Simulation summary

| Crystal | Case | Method | D(E) averaged from about 0.2 eV below to about 0.2 eV above E_F [states/eV per atom] |
|---|---|---|---|
| fcc gold | (111) face, 4.7 Å thin film | WC | 0.314 |